Computed values

When the (031) surface of La3Ni intermetallic (Pnma, no. 62) is calculated with r2SCAN, the surface energy is 0.77 J/m².